Simulation summary

* Hf2 N3 Ti2 (space group C2/m, monoclinic): r²SCAN+rVV10 magnetic moment 0.00 μB per atom
* Sr2Pr2NiCrO8 (space group Amm2): r²SCAN+rVV10 (remark: 4f moments left out; the magnetic order is undecided) magnetic moment 0.29 μB per atom